First-principles data

At the r2SCAN level, MnGaAl3 (Imma) shows a crystallographic density D_x of 4.33 g/cm^3, an E_compound − E_competing phases of 99 meV per atom, an E_coh of 3.45 eV per atom and a D(E_F) of 0.30 per eV per atom.

According to r2SCAN+rVV10, SrMg5Bi4 (P-3m1) has a crystallographic density D_x of 5.86 g/cm^3, an E_compound − E_competing phases of 4 meV per atom and an E_coh of 2.65 eV per atom.

At the r2SCAN level, PuSb3 (C2/m) shows a crystallographic density D_x of 9.30 g/cm^3, an E_coh of 3.16 eV per atom and a D(E_F) of 0.88 per eV per atom.

At the r2SCAN+U level, Ni3Mo2O8(TeO3) (C2/m) shows a crystallographic density D_x of 5.40 g/cm^3 and an E_compound − E_competing phases of -4 meV per atom.

At the r2SCAN+rVV10 level, K5SnAs3 (P21/c) shows a crystallographic density D_x of 3.14 g/cm^3, an E_compound − E_competing phases of -16 meV per atom and an E_coh of 2.51 eV per atom.

According to r2SCAN, Ti3AlB4 (Pmmm) has a crystallographic density D_x of 4.33 g/cm^3, an E_compound − E_competing phases of 38 meV per atom, an E_coh of 6.21 eV per atom and a D(E_F) of 0.35 per eV per atom.

According to r2SCAN+rVV10, Ca2FeH6 (Fm-3m) has a crystallographic density D_x of 2.81 g/cm^3, an E_compound − E_competing phases of -158 meV per atom and an E_coh of 3.22 eV per atom.

At the r2SCAN+rVV10 level, TlLaSe2 (R-3m) shows a crystallographic density D_x of 6.57 g/cm^3, an E_compound − E_competing phases of -4 meV per atom and an E_coh of 4.64 eV per atom.

At the r2SCAN level, AgMg2AlSe4 (I-42m) shows a crystallographic density D_x of 4.07 g/cm^3, an E_compound − E_competing phases of -1 meV per atom and an E_coh of 3.61 eV per atom.

At the r2SCAN+U level, RbFeP2O7 (P21/c) shows a crystallographic density D_x of 3.47 g/cm^3 and an E_compound − E_competing phases of -55 meV per atom.

At the r2SCAN level, HfZr4N5 (I4/m) shows a crystallographic density D_x of 8.51 g/cm^3, an E_compound − E_competing phases of 30 meV per atom, an E_coh of 7.24 eV per atom and a D(E_F) of 0.32 per eV per atom.

According to r2SCAN, ThFe3Al2 (Cmmm) has a crystallographic density D_x of 7.58 g/cm^3, an E_compound − E_competing phases of 32 meV per atom, an E_coh of 4.75 eV per atom and a D(E_F) of 0.71 per eV per atom.

According to r2SCAN, V2RuB2 (P4/mbm) has a crystallographic density D_x of 7.51 g/cm^3, an E_compound − E_competing phases of 61 meV per atom, an E_coh of 6.28 eV per atom and a D(E_F) of 0.70 per eV per atom.

At the r2SCAN level, CoPd8 (I4/mmm) shows a crystallographic density D_x of 11.48 g/cm^3, an E_compound − E_competing phases of -12 meV per atom, an E_coh of 4.19 eV per atom and a D(E_F) of 0.97 per eV per atom.

At the r2SCAN level, YRh4Ge6 (I-42m) shows a crystallographic density D_x of 8.10 g/cm^3, an E_compound − E_competing phases of 33 meV per atom, an E_coh of 5.07 eV per atom and a D(E_F) of 0.30 per eV per atom.

According to r2SCAN+rVV10, wurtzite GaAs (P63mc) has a crystallographic density D_x of 5.34 g/cm^3, an E_compound − E_competing phases of 12 meV per atom and an E_coh of 3.48 eV per atom. Measurements on GaAs (cubic, F-43m) find a density of 5307 kg/m³ (single crystal). Measurements on GaAs (zincblende, F-43m) find a cohesive energy of 155 kcal/mol.

According to r2SCAN, Fe3SnGe2 (P6/mmm) has a crystallographic density D_x of 7.62 g/cm^3, an E_compound − E_competing phases of 95 meV per atom, an E_coh of 4.12 eV per atom and a D(E_F) of 0.37 per eV per atom.

According to r2SCAN+D4, LaAsTe (Pnma) has a crystallographic density D_x of 6.62 g/cm^3 and an E_compound − E_competing phases of -52 meV per atom.

According to r2SCAN+rVV10, α-Al4SiC4 has a crystallographic density D_x of 3.04 g/cm^3, an E_compound − E_competing phases of 51 meV per atom and an E_coh of 5.82 eV per atom. Experiment gives Al4SiC4 (P63mc) a density of 3.03 g/cm³ (hexagonal).

At the HSE06 level, Hf7SiO16 (P1) shows a crystallographic density D_x of 9.44 g/cm^3 and an E_compound − E_competing phases of 98 meV per atom.

At the r2SCAN+U level, LiFeMoO4Cl (P21/m) shows a crystallographic density D_x of 3.47 g/cm^3 and an E_compound − E_competing phases of 0 meV per atom.

According to r2SCAN, BaCa2Al2O6 (P21/c) (no spin) has a crystallographic density D_x of 3.84 g/cm^3 and an E_coh of 5.91 eV per atom.

At the r2SCAN+rVV10 level, CaAg2Te2 (P-3m1) shows a crystallographic density D_x of 6.28 g/cm^3, an E_compound − E_competing phases of 23 meV per atom and an E_coh of 3.51 eV per atom.

At the r2SCAN level, orthorhombic NaClO4 (Cmcm) shows a crystallographic density D_x of 2.57 g/cm^3, an E_compound − E_competing phases of 66 meV per atom and an E_coh of 2.94 eV per atom. When it is measured, the density is 2.53 g/cm³ (anhydrous) and the cohesive energy is 2.818 eV per atom.

At the r2SCAN level, LiBO2 (P21/c) shows a crystallographic density D_x of 2.24 g/cm^3, an E_compound − E_competing phases of 16 meV per atom and an E_coh of 5.91 eV per atom. Measurements on it find a density of 2.18 g/cm³.

According to r2SCAN, Ni4Ta2O9 (P-3c1) has a crystallographic density D_x of 7.83 g/cm^3, an E_compound − E_competing phases of 19 meV per atom and an E_coh of 6.07 eV per atom.

At the r2SCAN level, Hf3GeN (Cmcm) shows a crystallographic density D_x of 12.82 g/cm^3, an E_compound − E_competing phases of -19 meV per atom, an E_coh of 6.77 eV per atom and a D(E_F) of 0.40 per eV per atom.

According to r2SCAN+rVV10, Ba2SiSe3S (P21) has a crystallographic density D_x of 4.65 g/cm^3, an E_compound − E_competing phases of 3 meV per atom and an E_coh of 4.70 eV per atom.

According to r2SCAN+rVV10, Janus SnSeS has a crystallographic density D_x of 5.15 g/cm^3, an E_compound − E_competing phases of 14 meV per atom and an E_coh of 3.55 eV per atom.

According to PBEsol, NiAs-type TiS has a crystallographic density D_x of 4.65 g/cm^3, an E_compound − E_competing phases of 50 meV per atom and a D(E_F) of 0.64 per eV per atom. As measured, it has a density of 4.46 g/cm³ (hexagonal, theoretical density).

According to r2SCAN, Zn2TiO4 (P4322) has a crystallographic density D_x of 5.34 g/cm^3, an E_compound − E_competing phases of 13 meV per atom and an E_coh of 5.07 eV per atom. As measured, Zn2TiO4 (spinel, Fd-3m) has a density of 5.295 g/cm³ (X-ray density).

At the r2SCAN level, ThOs4B4 (P42/n) shows a crystallographic density D_x of 14.91 g/cm^3, an E_compound − E_competing phases of -46 meV per atom, an E_coh of 7.45 eV per atom and a D(E_F) of 0.05 per eV per atom.